Al5NbNi4 in P4/mmm, #123; optB86b-vdW; electronic DOS in a window of about ±0.2 eV centered on the Fermi energy: 0.386 states/eV per atom
AuPd4Sn(110) surface in C2/m, #12, 3.6 Å film; PBEsol; electronic DOS in a window of about ±0.2 eV centered on the Fermi energy: 0.947 states/eV per atom
MgSc2Hf in R-3m; LDA; electronic DOS in a window of about ±0.2 eV centered on the Fermi energy: 1.440 states/eV per atom; average vF: 1.670 10⁵ m/s
NaCl-type NpS(110) surface, 9.6 Å film; PBEsol+SOC; electronic DOS in a window of about ±0.2 eV centered on the Fermi energy: 2.787 states/eV per atom; largest local spin magnetic moment μ_spin: 3.611 μ_B; largest orbital moment magnitude on any atom: 3.549 μ_B
RuV5W4(101) surface in P4/mmm, #123, 8.9 Å film; PBEsol; electronic DOS in a window of about ±0.2 eV centered on the Fermi energy: 0.996 states/eV per atom
Fe3Ga, (10-10) film, about 13 Å thick, with Ni for the outermost Fe; HSEsol; electronic DOS in a window of about ±0.2 eV centered on the Fermi energy: 0.340 states/eV per atom; spin polarization near the Fermi level: -23.34 %; largest local spin magnetic moment μ_spin: 3.024 μ_B
Si2Ta2Zr(101) surface in P4/mbm, #127, 9.3 Å film; r2SCAN+D3(BJ)-ATM+SOC; electronic DOS in a window of about ±0.2 eV centered on the Fermi energy: 0.552 states/eV per atom
Co3NiPd(001) surface in Cmcm, #63, 6.0 Å film; PBEsol; electronic DOS in a window of about ±0.2 eV centered on the Fermi energy: 1.185 states/eV per atom; spin polarization near the Fermi level: -71.20 %; largest local spin magnetic moment μ_spin: 1.887 μ_B
NSc2, (001) thin film, about 7 Å thick, with Al for the outermost Sc; PBEsol; electronic DOS in a window of about ±0.2 eV centered on the Fermi energy: 0.368 states/eV per atom
CrMo4W4 in Fmmm, #69; SG4; electronic DOS in a window of about ±0.2 eV centered on the Fermi energy: 0.601 states/eV per atom
Mo2S6Ta in Cm, #8; HSE06+D3(BJ); electronic DOS in a window of about ±0.2 eV centered on the Fermi energy: 0.201 states/eV per atom
Co3Fe4Pd(110) surface in I41/amd, #141, 6.1 Å film; PBEsol; electronic DOS in a window of about ±0.2 eV centered on the Fermi energy: 0.716 states/eV per atom; spin polarization near the Fermi level: -58.72 %; largest local spin magnetic moment μ_spin: 3.007 μ_B
AlGaPtSc in Cmc21, #36; HISS; electronic DOS in a window of about ±0.2 eV centered on the Fermi energy: 0.264 states/eV per atom
Nb5Ir4Rh in P4/mmm, (101) surface, 5.6 Å film; PBEsol; electronic DOS in a window of about ±0.2 eV centered on the Fermi energy: 1.075 states/eV per atom
VPdAu in I4mm, (110) surface, 3.9 Å film; LDA; electronic DOS in a window of about ±0.2 eV centered on the Fermi energy: 1.153 states/eV per atom; spin polarization near the Fermi level: 4.01 %
Co2FeNi2Pt5 in P2/m, #10; r2SCAN; electronic DOS in a window of about ±0.2 eV centered on the Fermi energy: 0.769 states/eV per atom; spin polarization near the Fermi level: -59.17 %; largest local spin magnetic moment μ_spin: 3.368 μ_B